{"compound": "gas-phase fragmentation of precursor ion ReO2(NH2)⁺ to product ion ReO2⁺ and neutral NH2", "method": "ωB97M-V//ωB97X-D3(BJ)", "remark": "not checked against measurements; a ground state's spin is unsure", "fragmentation energy at 0 K [eV]": 4.98}
{"compound": "SiFCl⁺ formation from gaseous SiFClI⁺ by neutral loss of I", "method": "ωB97M-V//ωB97X-D3(BJ)", "remark": "not checked against measurements", "fragmentation energy at 0 K [eV]": 3.43}
{"compound": "the gas-phase dissociation SiI(OMe)2⁻ → Si(OMe)2 + I⁻", "method": "ωB97M-V//ωB97X-D3(BJ)", "remark": "not checked against measurements", "fragmentation energy at 0 K [eV]": 0.68}
{"compound": "gas-phase dissociation TiF4(PMe3)⁺ (in loosely held pieces) → TiF3(PMe3) + F⁺", "method": "ωB97M-V//ωB97X-D3(BJ)", "remark": "not checked against measurements", "fragmentation energy at 0 K [eV]": 14.67}
{"compound": "gas-phase dissociation Ni(OMe)⁻ → Ni⁻ + OCH3", "method": "ωB97M-V//ωB97X-D3(BJ)", "remark": "not checked against measurements; a ground state's spin is unsure; an electronic state is unsure", "fragmentation energy at 0 K [eV]": 2.86}
{"compound": "F-atom loss from the weakly bound gas-phase complex CH2FBr⁻ to give CH2Br⁻", "method": "ωB97M-V//ωB97X-D3(BJ)", "remark": "not checked against measurements", "fragmentation energy at 0 K [eV]": 4.44}
{"compound": "gas-phase dissociation Zr(MeCp)2Me⁻ → Zr(MeCp)Me⁻ + MeCp", "method": "ωB97M-V//ωB97X-D3(BJ)", "remark": "not checked against measurements; a ground state's spin is unsure", "fragmentation energy at 0 K [eV]": 4.61}
{"compound": "gas-phase dissociation EtCOMe⁺ → CH3CO + C2H5⁺", "system": "parent molecule: 2-butanone", "method": "ωB97M-V//ωB97X-D3(BJ)", "remark": "not checked against measurements", "fragmentation energy at 0 K [eV]": 2.14}
{"compound": "gas-phase dissociation GaMe(Me-amd)⁺ → GaMe + Me-amd⁺ (rearranged)", "system": "Me-amd: N,N'-dimethylacetamidinato", "method": "ωB97M-V//ωB97X-D3(BJ)", "remark": "not checked against measurements", "fragmentation energy at 0 K [eV]": 5.27}
{"compound": "gas-phase dissociation AlCl2(NEtMe)⁻ → AlCl(NEtMe)⁻ + Cl", "method": "ωB97M-V//ωB97X-D3(BJ)", "remark": "not checked against measurements", "fragmentation energy at 0 K [eV]": 3.94}
{"compound": "SiCl2I⁺ formation from gaseous SiFCl2I⁺ by neutral loss of F", "method": "ωB97M-V//ωB97X-D3(BJ)", "remark": "not checked against measurements", "fragmentation energy at 0 K [eV]": 4.16}
{"compound": "gas-phase dissociation BEt3⁺ → BEt2 + C2H5⁺", "method": "ωB97M-V//ωB97X-D3(BJ)", "remark": "not checked against measurements", "fragmentation energy at 0 K [eV]": 3.20}